{"compound": "AlN (wurtzite), Mg content 8.33% and Hf content 8.33% of cation sites", "system": "(0001) film, in-plane biaxial strain -1%, a single quasi-random Al₄₀Mg₄Hf₄N₄₈ configuration, best (lowest) unconstrained path found for reversing P in 48 f.u.", "method": "r²SCAN", "remark": "not checked against measurements", "polarisation switching barrier [meV per formula unit]": 84.7}
{"compound": "AlN (wurtzite), Li content 4.17% and Ta content 4.17% of cation sites", "system": "zero stress, one Al₄₄Li₂Ta₂N₄₈ SQS supercell, coherent switching path through the planar layered-hexagonal structure", "method": "HSE06 on r2SCAN+rVV10 geometries", "remark": "not checked against measurements", "polarisation switching barrier [meV per formula unit]": 156.4}
{"compound": "GaN (wurtzite), Li content 16.7% and Nb content 16.7% of cation sites", "system": "zero stress, one Ga₃₂Li₈Nb₈N₄₈ SQS supercell, coherent switching path through the planar layered-hexagonal structure", "method": "HSE06 on r2SCAN+rVV10 geometries", "remark": "not checked against measurements; a structure has almost no gap, so the k-mesh may be too coarse", "polarisation switching barrier [meV per formula unit]": 179.3}
{"compound": "AlN (wurtzite), Mg content 6.25% and W content 2.08% of cation sites", "system": "zero stress, one Al₄₄Mg₃WN₄₈ SQS supercell, coherent switching path through the planar layered-hexagonal structure", "method": "LDA", "remark": "not checked against measurements", "polarisation switching barrier [meV per formula unit]": 147.0, "energy of the switched state relative to the initial state, with the dopant sites unchanged [meV per formula unit]": -5.1, "switched charge density along c divided by two (Ps) [μC/cm²]": 132.6}
{"compound": "w-Al₀.₇₅Sc₀.₂₅N with 6.25% Zr and 2.08% compensating vacancies on the cation sublattice", "system": "Al₃₂Sc₁₂Zr₃N₄₈ SQS (one configuration), (0001) film strained biaxially by 0%, homogeneous +P to -P or reverse switching through the layered hexagonal structure", "method": "r²SCAN", "remark": "not checked against measurements", "polarisation switching barrier [meV per formula unit]": 211.2, "energy of the switched state relative to the initial state, with the dopant sites unchanged [meV per formula unit]": 9.2, "switched charge density along c divided by two (Ps) [μC/cm²]": 102.4}
{"compound": "wurtzite polymorph of ZnS", "system": "stress-free, uniform polarization reversal through the layered hexagonal structure", "method": "PBEsol", "remark": "not checked against measurements", "polarisation switching barrier [meV per formula unit]": 341.2}
{"compound": "polar Pca2₁ phase of ZrO₂ with 6.25 cat.% Sc and H on 3.12% of anion sites", "system": "fully relaxed, one Zr₃₀Sc₂O₆₂H₂ SQS, uniform switching through the tetragonal P4_2/nmc structure", "method": "r²SCAN", "remark": "not checked against measurements", "polarisation switching barrier [meV per formula unit]": 40.0, "energy of the switched state relative to the initial state, with the dopant sites unchanged [meV per formula unit]": 6.0, "switched charge density along c divided by two (Ps) [μC/cm²]": 49.3}
{"compound": "polar Pca2₁ phase of HfO₂ with 6.25 cat.% Y and 6.25 cat.% Nb", "system": "ε = +2% (biaxial), (001) film, Hf₂₈Y₂Nb₂O₆₄ SQS supercell, uniform P reversal, oxygen moving across the cation planes via a Pbcm structure", "method": "r²SCAN", "remark": "not checked against measurements", "polarisation switching barrier [meV per formula unit]": 184.3, "energy of the switched state relative to the initial state, with the dopant sites unchanged [meV per formula unit]": 1.4, "switched charge density along c divided by two (Ps) [μC/cm²]": 74.0}
{"compound": "Gd-doped polar orthorhombic HfO₂ (Pca2₁) with Gd on 6.25% of cation sites and charge-compensating vacancies on 1.56% of O sites", "system": "ε = +2% (biaxial), (001) film, Hf₃₀Gd₂O₆₃ SQS supercell, uniform P reversal, oxygen moving across the cation planes via a Pbcm structure", "method": "HSE06 on r2SCAN+rVV10 geometries", "remark": "not checked against measurements", "polarisation switching barrier [meV per formula unit]": 198.7}
{"compound": "Zn-doped polar orthorhombic Hf₀.₅Zr₀.₅O₂ (Pca2₁) with Zn on 3.12% of cation sites and charge-compensating vacancies on 1.56% of O sites", "system": "(111) film, in-plane biaxial strain +2%, a single quasi-random Zr₁₆Hf₁₅ZnO₆₃ configuration, best (lowest) unconstrained path found for reversing P in 32 f.u.", "method": "r2SCAN+rVV10", "remark": "not checked against measurements", "polarisation switching barrier [meV per formula unit]": 22.4}
{"compound": "polar Pca2₁ phase of ZrO₂ with 3.12 cat.% Si and 3.12 cat.% Sn", "system": "no applied stress, one quasirandom Zr₃₀SiSnO₆₄ supercell, lowest-energy route found for polarity inversion of 32 f.u., path unconstrained", "method": "r2SCAN+rVV10", "remark": "not checked against measurements; the path passes a structure below both polar states", "polarisation switching barrier [meV per formula unit]": 2.5}
{"compound": "polar orthorhombic (Pca21) ZrO2 with Ca on 6.25% of the cation sites and Ta on 12.5% of the cation sites", "system": "stress-free, one quasi-random Zr26Ta4Ca2O64 cell, uniform polarization reversal with oxygen crossing the cation planes, through Pbcm", "method": "LDA", "remark": "not checked against measurements", "polarisation switching barrier [meV per formula unit]": 128.7, "energy of the switched state relative to the initial state, with the dopant sites unchanged [meV per formula unit]": 3.8, "switched charge density along c divided by two (Ps) [μC/cm²]": 68.5}
{"compound": "polar Pca2₁ phase of HfO₂ with 9.38 cat.% Sc and 9.38 cat.% P", "system": "zero stress, single Hf₂₆Sc₃P₃O₆₄ SQS, homogeneous polarization switching via Pbcm, O ions crossing the cation planes", "method": "r²SCAN", "remark": "not checked against measurements", "polarisation switching barrier [meV per formula unit]": 164.7, "energy of the switched state relative to the initial state, with the dopant sites unchanged [meV per formula unit]": 12.0, "switched charge density along c divided by two (Ps) [μC/cm²]": 77.0}
{"compound": "polar Pca2₁ phase of Hf₀.₅Zr₀.₅O₂ with 6.25 cat.% Mg and 12.5 cat.% Ta", "system": "no applied stress, one quasirandom Hf₁₃Zr₁₃Ta₄Mg₂O₆₄ supercell, lowest-energy route found for polarity inversion of 32 f.u., path unconstrained", "method": "PBEsol", "remark": "not checked against measurements", "polarisation switching barrier [meV per formula unit]": 43.5}
{"compound": "Sr-doped polar orthorhombic HfO₂ (Pca2₁) with Sr on 6.25% of cation sites and charge-compensating vacancies on 3.12% of O sites", "system": "biaxially strained (0%) (111) film, single Hf₃₀Sr₂O₆₂ SQS, coherent polarization reversal through the tetragonal structure", "method": "r2SCAN+rVV10", "remark": "not checked against measurements; the tetragonal structure is distorted", "polarisation switching barrier [meV per formula unit]": 75.7, "energy of the switched state relative to the initial state, with the dopant sites unchanged [meV per formula unit]": 74.1, "switched charge density along c divided by two (Ps) [μC/cm²]": 41.5, "out-of-plane Ps [μC/cm²]": 24.1}
{"compound": "polar orthorhombic (Pca21) ZrO2 with Ga on 6.25% of the cation sites and compensating vacancies on 1.56% of the O sites", "system": "(111) film at +1% biaxial strain, one quasi-random Zr30Ga2O63 cell, lowest unconstrained path found for polarization reversal in 32 formula units", "method": "LDA", "remark": "not checked against measurements", "polarisation switching barrier [meV per formula unit]": 27.5}
{"compound": "polar Pca2₁ phase of ZrO₂ with 6.25 cat.% La and 6.25 cat.% Ta", "system": "biaxially strained (+2%) (001) film, single Zr₂₈La₂Ta₂O₆₄ SQS, coherent polarization reversal through the tetragonal structure", "method": "HSE06 on r2SCAN+rVV10 geometries", "remark": "not checked against measurements; probably an upper bound; the tetragonal structure is distorted", "polarisation switching barrier [meV per formula unit]": 0.4}
{"compound": "Pca2₁ ZrO₂ with 6.25% Ce on the cation sites", "system": "ε = +2% (biaxial), (001) film, Zr₃₀Ce₂O₆₄ SQS supercell, uniform P reversal, oxygen moving across the cation planes via a Pbcm structure", "method": "r2SCAN+rVV10", "remark": "not checked against measurements", "polarisation switching barrier [meV per formula unit]": 137.6, "energy of the switched state relative to the initial state, with the dopant sites unchanged [meV per formula unit]": -0.1, "switched charge density along c divided by two (Ps) [μC/cm²]": 71.6}
{"compound": "ZnO (wurtzite), Be content 25% of cation sites", "system": "(0001) film, in-plane biaxial strain +3%, a single quasi-random Zn₃₆Be₁₂O₄₈ configuration, best (lowest) unconstrained path found for reversing P in 48 f.u.", "method": "r²SCAN", "remark": "not checked against measurements", "polarisation switching barrier [meV per formula unit]": 40.1}
{"compound": "polar orthorhombic (Pca21) Hf0.5Zr0.5O2 with Al on 3.12% of the cation sites, Gd on 3.12% of the cation sites and compensating vacancies on 1.56% of the O sites", "system": "stress-free, one quasi-random Hf15Zr15AlGdO63 cell, uniform polarization reversal with oxygen crossing the cation planes, through Pbcm", "method": "LDA", "remark": "not checked against measurements", "polarisation switching barrier [meV per formula unit]": 129.1, "energy of the switched state relative to the initial state, with the dopant sites unchanged [meV per formula unit]": -0.2, "switched charge density along c divided by two (Ps) [μC/cm²]": 69.3}
{"compound": "polar orthorhombic (Pca21) ZrO2", "system": "(101) film at +2% biaxial strain, lowest unconstrained path found for polarization reversal in 32 formula units", "method": "PBEsol", "remark": "not checked against measurements; its saddle is one of uniform reversal", "polarisation switching barrier [meV per formula unit]": 25.5}
{"compound": "w-AlN with 6.25% Si and 2.08% compensating vacancies on the cation sublattice", "system": "Al₄₄Si₃N₄₈ SQS (one configuration), (0001) film strained biaxially by +3%, homogeneous +P to -P or reverse switching through the layered hexagonal structure", "method": "LDA", "remark": "not checked against measurements", "polarisation switching barrier [meV per formula unit]": 174.6, "energy of the switched state relative to the initial state, with the dopant sites unchanged [meV per formula unit]": -0.3, "switched charge density along c divided by two (Ps) [μC/cm²]": 122.5}
{"compound": "wurtzite Al0.75Sc0.25N with P on 2.08% of the anion sites", "system": "stress-free, one quasi-random Al36Sc12PN47 cell, uniform polarization reversal through the layered hexagonal structure", "method": "PBEsol", "remark": "not checked against measurements", "polarisation switching barrier [meV per formula unit]": 116.5, "energy of the switched state relative to the initial state, with the dopant sites unchanged [meV per formula unit]": 12.8, "switched charge density along c divided by two (Ps) [μC/cm²]": 112.0}
{"compound": "o-ZrO₂ (Pca2_1) anion-doped with S on 3.12% of the anion sublattice", "system": "stress-free Zr₃₂O₆₂S₂ supercell, uniform ferroelectric switching through the tetragonal phase", "method": "r²SCAN", "remark": "not checked against measurements; the tetragonal structure is distorted", "polarisation switching barrier [meV per formula unit]": 70.8, "energy of the switched state relative to the initial state, with the dopant sites unchanged [meV per formula unit]": 0.0, "switched charge density along c divided by two (Ps) [μC/cm²]": 58.2}
{"compound": "Hf₀.₅Zr₀.₅O₂, polar orthorhombic Pca21 structure, O sublattice 3.12% vacant with no charge compensation", "system": "(001) film, in-plane biaxial strain -2%, a single quasi-random Hf₁₆Zr₁₆O₆₂ configuration, best (lowest) unconstrained path found for reversing P in 32 f.u.", "method": "HSE06 on r2SCAN+rVV10 geometries", "remark": "not checked against measurements; a path that begins at a vacancy wasn't tried", "polarisation switching barrier [meV per formula unit]": 36.0}
{"compound": "AlN (wurtzite), Ga content 12.5% and Y content 12.5% of cation sites", "system": "no applied stress, one quasirandom Al₃₆Ga₆Y₆N₄₈ supercell, lowest-energy route found for polarity inversion of 48 f.u., path unconstrained", "method": "r2SCAN+rVV10", "remark": "not checked against measurements", "polarisation switching barrier [meV per formula unit]": 70.4}
{"compound": "Er-doped polar orthorhombic Hf₀.₅Zr₀.₅O₂ (Pca2₁) with Er on 6.25% of cation sites and charge-compensating vacancies on 1.56% of O sites", "system": "(001)-oriented film at +2% epitaxial strain, biaxial, one Hf₁₅Zr₁₅Er₂O₆₃ special quasirandom structure, uniform switching in which polar layers become spacers and vice versa", "method": "PBEsol", "remark": "not checked against measurements; probably an upper bound", "polarisation switching barrier [meV per formula unit]": 13.9}
{"compound": "polar orthorhombic (Pca21) HfO2 with Sn on 6.25% of the cation sites", "system": "(111) film at 0% biaxial strain, one quasi-random Hf30Sn2O64 cell, uniform polarization reversal through the tetragonal structure", "method": "LDA", "remark": "not checked against measurements", "polarisation switching barrier [meV per formula unit]": 76.8, "energy of the switched state relative to the initial state, with the dopant sites unchanged [meV per formula unit]": 0.6, "switched charge density along c divided by two (Ps) [μC/cm²]": 55.6}
{"compound": "Eu-doped polar orthorhombic Hf₀.₅Zr₀.₅O₂ (Pca2₁) with Eu on 6.25% of cation sites and charge-compensating vacancies on 1.56% of O sites", "system": "σ = 0, one Hf₁₅Zr₁₅Eu₂O₆₃ SQS supercell, coherent polarization reversal with polar/spacer layer exchange", "method": "r²SCAN", "remark": "not checked against measurements", "polarisation switching barrier [meV per formula unit]": 48.2, "energy of the switched state relative to the initial state, with the dopant sites unchanged [meV per formula unit]": 18.5, "switched charge density along c divided by two (Ps) [μC/cm²]": 46.0}
{"compound": "AlN (wurtzite), Zn content 4.17% and Sn content 4.17% of cation sites", "system": "no applied stress, one quasirandom Al₄₄Zn₂Sn₂N₄₈ supercell, lowest-energy route found for polarity inversion of 48 f.u., path unconstrained", "method": "PBEsol", "remark": "not checked against measurements", "polarisation switching barrier [meV per formula unit]": 88.9}
{"compound": "Gd-doped polar orthorhombic Hf₀.₇₅Zr₀.₂₅O₂ (Pca2₁) with Gd on 6.25% of cation sites and charge-compensating vacancies on 1.56% of O sites", "system": "no applied stress, one quasirandom Hf₂₃Zr₇Gd₂O₆₃ supercell, lowest-energy route found for polarity inversion of 32 f.u., path unconstrained", "method": "r2SCAN+rVV10", "remark": "not checked against measurements", "polarisation switching barrier [meV per formula unit]": 47.0}
{"compound": "GaN (wurtzite), Li content 12.5% and Ti content 25% of cation sites", "system": "zero stress, one Ga₃₀Ti₁₂Li₆N₄₈ SQS supercell, coherent switching path through the planar layered-hexagonal structure", "method": "r²SCAN", "remark": "not checked against measurements", "polarisation switching barrier [meV per formula unit]": 181.8, "energy of the switched state relative to the initial state, with the dopant sites unchanged [meV per formula unit]": -5.5, "switched charge density along c divided by two (Ps) [μC/cm²]": 122.2}